First-principles data

Ni6Si5 (P2_1/m) | DFT (r2SCAN) (remark: metallic, and in good metals electrons carry most of the heat) | Pugh's ratio B/G: 2.36 | speed of sound (longitudinal): 6.69 km s⁻¹ | shear-wave speed cs: 3.48 km s⁻¹ | average sound velocity: 3.89 km s⁻¹ | Debye temperature: 507 K | minimum phonon thermal conductivity: 1.5 W m⁻¹ K⁻¹
Pd7Cu3 (C2/m) | DFT (r2SCAN) (remark: metallic, and in good metals electrons carry most of the heat) | Pugh's ratio B/G: 3.39 | speed of sound (longitudinal): 4.73 km s⁻¹ | shear-wave speed cs: 2.18 km s⁻¹ | average sound velocity: 2.45 km s⁻¹ | Debye temperature: 303 K | minimum phonon thermal conductivity: 0.87 W m⁻¹ K⁻¹
Na3GaS3 (P2_1/c) | DFT (r2SCAN) | Pugh's ratio B/G: 2.54 | speed of sound (longitudinal): 4.16 km s⁻¹ | shear-wave speed cs: 2.12 km s⁻¹ | average sound velocity: 2.37 km s⁻¹ | Debye temperature: 250 K | minimum phonon thermal conductivity: 0.59 W m⁻¹ K⁻¹
La4RuSn3 (Pmm2) | DFT (r2SCAN) (remark: metallic, and in good metals electrons carry most of the heat) | Pugh's ratio B/G: 2.07 | speed of sound (longitudinal): 3.66 km s⁻¹ | shear-wave speed cs: 1.98 km s⁻¹ | average sound velocity: 2.21 km s⁻¹ | Debye temperature: 211 K | minimum phonon thermal conductivity: 0.44 W m⁻¹ K⁻¹
scheelite-type CaWO4 | DFT (r2SCAN) | Pugh's ratio B/G: 2.20 | speed of sound (longitudinal): 4.70 km s⁻¹ | shear-wave speed cs: 2.50 km s⁻¹ | average sound velocity: 2.79 km s⁻¹ | Debye temperature: 354 K | minimum phonon thermal conductivity: 0.98 W m⁻¹ K⁻¹; vs experiment: longitudinal speed of sound = 4.616 km/s (tetragonal, 293 K, Hill average of single-crystal elastic constants), transverse speed of sound = 2.466 km/s (tetragonal, 293 K, Hill average of single-crystal elastic constants), Debye temperature = 348.1 K (tetragonal, 295 K, from elastic constants, Hill average of single-crystal elastic constants)
C14H10CdN6S2 (P-1) | r²SCAN+rVV10 | Pugh's ratio B/G: 1.79 | speed of sound (longitudinal): 3.75 km s⁻¹ | shear-wave speed cs: 2.12 km s⁻¹ | average sound velocity: 2.36 km s⁻¹ | Debye temperature: 312 K | minimum phonon thermal conductivity: 0.88 W m⁻¹ K⁻¹
BaPdGa3 (Cmcm) | DFT (r2SCAN) (remark: metallic, and in good metals electrons carry most of the heat) | Pugh's ratio B/G: 1.82 | speed of sound (longitudinal): 4.07 km s⁻¹ | shear-wave speed cs: 2.29 km s⁻¹ | average sound velocity: 2.55 km s⁻¹ | Debye temperature: 272 K | minimum phonon thermal conductivity: 0.62 W m⁻¹ K⁻¹
AgAu4 (C2/m) | DFT (r2SCAN) (remark: metallic, and in good metals electrons carry most of the heat) | Pugh's ratio B/G: 5.93 | speed of sound (longitudinal): 3.20 km s⁻¹ | shear-wave speed cs: 1.19 km s⁻¹ | average sound velocity: 1.35 km s⁻¹ | Debye temperature: 155 K | minimum phonon thermal conductivity: 0.46 W m⁻¹ K⁻¹